At the r²SCAN level, a (20-21)-oriented Sc3Si5 surface (P-62m, No. 189) shows a surface energy per unit area of 1.2 J m⁻².